DFT results

[B2GP-PLYP-D3(BJ)//ωB97X-D3(BJ)] separation of gas-phase Cu(N2) into neutral Cu and N2 fragments (remark: not checked against measurements): energy required to break the bond at T = 0 K = 0.01 eV
[ωB97M-V//ωB97X-D3(BJ)] gas-phase bond fission of MnS2 yielding MnS + S (remark: not checked against measurements; spin-contaminated): energy required to break the bond at T = 0 K = 3.02 eV
[B2GP-PLYP-D3(BJ)//ωB97X-D3(BJ)] gas-phase dissociation Al(OEt) → Al + OEt (remark: not checked against measurements; a structure keeps a stray imaginary mode): energy required to break the bond at T = 0 K = 5.04 eV
[PBE0-D3(BJ)//ωB97X-D3(BJ)] the gas-phase dissociation SiHCl2I → SiHClI + Cl (remark: not checked against measurements): energy required to break the bond at T = 0 K = 4.48 eV
[ωB97M-V//ωB97X-D3(BJ)] gas-phase dissociation AlMe2(SiCl3) → AlMe2 + SiCl3 (remark: not checked against measurements): energy required to break the bond at T = 0 K = 3.28 eV
[B2GP-PLYP-D3(BJ)//ωB97X-D3(BJ)] the gas-phase dissociation MnOF2 → MnF2 + O (remark: not checked against measurements; the double hybrid and the other functionals disagree; spin-contaminated): energy required to break the bond at T = 0 K = 1.67 eV
[PBE0-D3(BJ)//ωB97X-D3(BJ)] gas-phase bond fission of MnOF yielding MnO + F (remark: not checked against measurements): energy required to break the bond at T = 0 K = 4.72 eV
[B2GP-PLYP-D3(BJ)//ωB97X-D3(BJ)] gas-phase dissociation NiCl2(SMe2) → NiCl(SMe2) + Cl (remark: not checked against measurements): energy required to break the bond at T = 0 K = 2.59 eV
[ωB97M-V//ωB97X-D3(BJ)] the gas-phase dissociation Te(OH)(OMe) → Te(OH) + OCH3 (remark: not checked against measurements): energy required to break the bond at T = 0 K = 2.28 eV
[ωB97M-V//ωB97X-D3(BJ)] gas-phase dissociation Nb(NtBu)(NEt2)2 → Nb(NEt2)2 + NtBu (remark: not checked against measurements): energy required to break the bond at T = 0 K = 5.35 eV
[PBE0-D3(BJ)//ωB97X-D3(BJ)] gas-phase bond fission of SnCl3(NiPr2) yielding SnCl2(NiPr2) + Cl (remark: not checked against measurements): energy required to break the bond at T = 0 K = 3.22 eV
[ωB97M-V//ωB97X-D3(BJ)] gas-phase dissociation MoEtCl → MoCl + C2H5 (remark: not checked against measurements): energy required to break the bond at T = 0 K = 2.47 eV
[CCSD(T)//ωB97X-D3(BJ)] reaction Sc(OH)2(g) → Sc(OH)(g) + OH(g) (remark: not checked against measurements): energy required to break the bond at T = 0 K = 5.14 eV
[r²SCAN-D4//ωB97X-D3(BJ)] gas-phase bond fission of HfHCl3 yielding HfCl3 + H (remark: not checked against measurements): energy required to break the bond at T = 0 K = 3.16 eV
[PBE0-D3(BJ)//ωB97X-D3(BJ)] the gas-phase dissociation AlMe2(OCH2CF3) → AlMe(OCH2CF3) + CH3 (remark: not checked against measurements): energy required to break the bond at T = 0 K = 3.41 eV
[r²SCAN-D4//ωB97X-D3(BJ)] gas-phase dissociation Ge(OH)(acac) → Ge(acac) + OH, acac: acetylacetonato (remark: not checked against measurements): energy required to break the bond at T = 0 K = 4.30 eV
[ωB97M-V//ωB97X-D3(BJ)] the gas-phase dissociation SiCl2(CO) → SiCl2 + CO (remark: not checked against measurements): energy required to break the bond at T = 0 K = 0.06 eV
[ωB97M-V//ωB97X-D3(BJ)] the gas-phase dissociation HfCl2(NEt2) → HfCl(NEt2) + Cl (remark: not checked against measurements; the spin-orbit correction may lower a closed shell slightly too much): energy required to break the bond at T = 0 K = 5.15 eV
[B2GP-PLYP-D3(BJ)//ωB97X-D3(BJ)] reaction WCl5(OH)(g) → WCl5(g) + OH(g) (remark: not checked against measurements): energy required to break the bond at T = 0 K = 3.02 eV
[r²SCAN-D4//ωB97X-D3(BJ)] gas-phase dissociation SiMe3(OCH2CF3) → SiMe3 + OCH2CF3 (remark: not checked against measurements): energy required to break the bond at T = 0 K = 4.82 eV
[PBE0-D3(BJ)//ωB97X-D3(BJ)] gas-phase dissociation BH2(NMe2) → BH(NMe2) + H (remark: not checked against measurements): energy required to break the bond at T = 0 K = 4.34 eV
[B2GP-PLYP-D3(BJ)//ωB97X-D3(BJ)] reaction AlH2(AsH3)(g) → AlH2(g) + AsH3(g) (remark: not checked against measurements): energy required to break the bond at T = 0 K = 0.45 eV
[r²SCAN-D4//ωB97X-D3(BJ)] gas-phase bond fission of SiFI yielding SiF + I (remark: not checked against measurements): energy required to break the bond at T = 0 K = 3.14 eV
[CCSD(T)//ωB97X-D3(BJ)] gas-phase bond fission of ClNO2 yielding NO2 + Cl (remark: not checked against measurements): energy required to break the bond at T = 0 K = 1.40 eV
[B2GP-PLYP-D3(BJ)//ωB97X-D3(BJ)] gas-phase dissociation Zn(allyl)Cl → Zn(allyl) + Cl (remark: not checked against measurements): energy required to break the bond at T = 0 K = 4.49 eV
[CCSD(T)//ωB97X-D3(BJ)] gas-phase bond fission of BF2I yielding BF2 + I (remark: not checked against measurements): energy required to break the bond at T = 0 K = 3.47 eV
[PBE0-D3(BJ)//ωB97X-D3(BJ)] gas-phase dissociation Mo(dmae)2 → Mo(dmae) + dmae, dmae: 2-dimethylaminoethoxo (remark: not checked against measurements; a ground state's spin is unsure): energy required to break the bond at T = 0 K = 4.86 eV
[CCSD(T)//ωB97X-D3(BJ)] gas-phase bond fission of NiClBr yielding NiCl + Br (remark: not checked against measurements): energy required to break the bond at T = 0 K = 3.35 eV
[CCSD(T)//ωB97X-D3(BJ)] gas-phase bond fission of AuCl2 yielding AuCl + Cl (remark: not checked against measurements): energy required to break the bond at T = 0 K = 2.36 eV
[r²SCAN-D4//ωB97X-D3(BJ)] gas-phase bond fission of TeO2Br yielding TeOBr + O (remark: not checked against measurements): energy required to break the bond at T = 0 K = 2.66 eV
[r²SCAN-D4//ωB97X-D3(BJ)] gas-phase dissociation SiH2=NH → SiH2 + NH, parent molecule: silanimine (remark: not checked against measurements): energy required to break the bond at T = 0 K = 4.71 eV
[PBE0-D3(BJ)//ωB97X-D3(BJ)] gas-phase dissociation TiCl3(NMe2) → TiCl2(NMe2) + Cl (remark: not checked against measurements): energy required to break the bond at T = 0 K = 4.07 eV